Computed values

crystal & space group & system & method & remark & electron affinity [eV] & experiment \\
\hline
rutile magnesium fluoride(110) surface & - & 16.4 Å film & DFT (LDA) & - & 3.4 & - \\
Zn2PAt(110) surface & I-42d, no. 122 & 4.2 Å film & DFT-r2SCAN & - & 3.2 & - \\
cadmium zinc telluride (CdZn2Te3) & Imm2, no. 44 & (010) facet, 13.2 Å film & r2SCAN+D4 & - & 3.5 & - \\
MgPbSSe(11-20) surface & P-6m2, no. 187 & 8.0 Å film & DFT-HSE06 & - & 3.3 & - \\
cadmium tin zinc telluride (CdSnZn2Te4) & I-4, no. 82 & (100) facet, 13.0 Å film & DFT-r2SCAN & doubtful: the cells may differ in a second way, such as a distortion that only some of them made, so their differences needn't come from the stated change & 4.2 & - \\
ordered Ga0.5Al0.5Bi(11-20) surface & R3m, no. 160 & 9.0 Å film & DFT-PBEsol & - & 3.8 & - \\
Fr2VOF5(100) surface & I4mm, no. 107 & 12.7 Å film & DFT-HSE06 & - & 4.0 & - \\
ordered Mg0.25Zn0.75Te(11-20) surface & P3m1, no. 156 & 10.8 Å film & sX-LDA & - & 3.5 & - \\
Ag2AlBO4(100) surface & I-4, no. 82 & 7.2 Å film & DFT-PBEsol & - & 4.5 & - \\
CaPb2O2Cl2 & C2/m, no. 12 & two-dimensional (2D) nanosheet, 2 layers & DFT-HSE06 & - & 2.9 & - \\
ordered RbCl0.8I0.2(100) surface & C2/m, no. 12 & 6.8 Å film & HSE12s & - & 1.6 & - \\
zircon-type BVO(100) surface & - & 3.7 Å film & DFT-PBEsol & - & 4.2 & - \\
yttrium gold oxide (YAuO) & P4/nmm, no. 129 & (100) facet, 3.8 Å film & HISS+SOC & - & 3.2 & - \\
lithium iron chloride (LiFeCl4) & I-4, no. 82 & (100) facet, 11.1 Å film & SCAN+rVV10 & - & 6.4 & - \\
germanium diiodide (GeI2) & R-3m, no. 166 & two-dimensional (2D) nanosheet, 3 layers & rVV10 & - & 4.0 & - \\
silicon (Si) & P21/m, no. 11 & (001) facet, 15.7 Å film, hydrogen-capped & revTPSS & - & 4.0 & - \\
InGaS3 & Cmc21 & sheet, 2 layers & r2SCAN+D3(BJ) & - & 4.5 & - \\
HoOH(110) surface & F-43m, no. 216 & 5.5 Å film & DFT-PBEsol & doubtful: the run may have ended in a false, metastable or unconverged electronic or spin state & 3.5 & - \\
Ga2SiSe & I-42d & (110) surface, 10.0 Å film & DFT (LDA) & - & 4.5 & - \\
CdAt2 & P-3m1, no. 164 & two-dimensional (2D) nanosheet, 2 layers & TPSS & - & 3.9 & - \\
sodium lithium cobalt hydride (Na2LiCoH6) & Fm-3m, no. 225 & (110) facet, 9.9 Å film & DFT-r2SCAN & - & 2.5 & - \\
CdHg2SSe2(100) surface & Cmc21, no. 36 & 12.8 Å film & HISS & - & 4.6 & - \\
rubidium thallium iodide (RbTlI2) & R3m, no. 160 & (11-20) facet, 7.4 Å film & HISS & - & 2.1 & - \\
GaAl2BP4(11-20) surface & P3m1, no. 156 & 5.5 Å film & HSE03 & - & 4.6 & - \\
NbCoGe & F-43m & (110) surface, 18.0 Å film & DFT-HSE06 & - & 4.0 & - \\
Zn6S5Te & C2 & (100) surface, 17.4 Å film & HISS & - & 3.3 & - \\
lithium oxide (Li2O) & P42/mnm, no. 136 & (110) facet, 12.1 Å film & DFT-PBEsol & - & 1.0 & - \\
vanadium tantalum oxide (VTaO4) & P21/c, no. 14 & (010) facet, 9.4 Å film & DFT-r2SCAN & - & 5.3 & - \\
potassium dichloroiodate (KICl2) & P63/mmc, no. 194 & (11-20) facet, 5.0 Å film & DFT-HSE06 & - & 3.3 & - \\
2H-tin disulfide & P-3m1, no. 164 & two-dimensional (2D) nanosheet, 3 layers & PBEsol+D3 & - & 5.2 & SnS2 (P-3m1): electron affinity = 4.16 eV (single crystal, 300 K, slight surface contamination, possible band bending, XPS and IPES) \\
wolframite-type indium niobate(010) surface & - & 11.6 Å film & r2SCAN+SOC & - & 3.6 & - \\
CdZn4SeTe4 & Imm2 & (100) surface, 4.3 Å film & HSEsol & - & 3.0 & - \\